DFT results

We ran r²SCAN+rVV10 on the reaction Mg-O + NH3 → Mg-NH2 + H-O of one molecule with one Mg-O bond in MgSiO3 in non-crystalline form (a single representative Mg–O bond, 2.19 Å, whose attacked Mg has 6 O nearest neighbours and whose leaving O has 1 Si and 3 Mg at angles of 90°, 90° and 99° to it, with the molecule next to the bond prior to reaction) (remark: a learned potential made the glass; other bonds change too) and found that its internuclear distance r between the attacked magnesium and the leaving oxygen is 2.21 Å, its distance of the molecule's nitrogen atom from the attacked magnesium atom is 3.51 Å, its r(N_mol···H_transferred) is 1.02 Å and its leaving O–transferred H separation is 4.15 Å.